{"formula": "α-cristobalite SiO2(101) with 4.9 single silanols per nm²", "case": "etch step (*O)3SiF + HF(g) + iPrOH(g) → (*O)2SiF2 + *OH + CH3(CH(CH3)(OH))(g) (HF breaking the Si-O back bond, with iPrOH as the proton's relay), 1.63 nm² cell", "xc": "r2SCAN+rVV10", "ZPE correction to E_a (adsorbed state → TS) [eV]": 0.03, "ZPE(TS) − ZPE(separated reactants) [eV]": 0.14, "zero-point energy correction to the co-adsorption energy of the two reactant molecules [eV]": 0.11, "zero-point correction ΔE_ZPE to the energy of reaction from isolated reactants to isolated products [eV]": 0.09}
{"formula": "B substituting for one Co atom at a depth of 1.9 Å in Co/Si-terminated CoSi₂(110)", "xc": "r2SCAN+rVV10 on rescaled rev-vdW-DF2 geometries", "remark": "the same calculation in rev-vdW-DF2 missed its lab check on pure metals", "substitutional formation energy E_f (μ_B from gaseous BH₃ minus 3/2 H₂, μ_Co from ferromagnetic solid Co) [eV]": 0.19, "solute segregation energy (zero at the corresponding site 3.8 Å deep, negative where this site is more stable) [eV]": -0.30}